Computed values

compound, symmetry, system, functional, cubic forces at classical thermal displacements percent of harmonic, four phonon percent of heat carrying phonons scattering, tunnelling percent of conductivity
Na2O2, P-62m, at 300 kelvin, DFT (r2SCAN), 29, 14, 12